Calculated properties

Q: What does r2SCAN+rVV10 give for cadmium hydroxide bromide (Cd(OH)Br) (P6_3mc)?
A: The density is 5.43 g/cm³, the energy above competing phases is -5 meV/atom and the cohesive energy is 3.16 eV/atom.

Q: What does DFT-HSE06 give for KLiTiO3 (Cmcm)?
A: The calculated least direct gap is 5.37 eV, the density is 3.12 g/cm³ and the energy above competing phases is 2 meV/atom.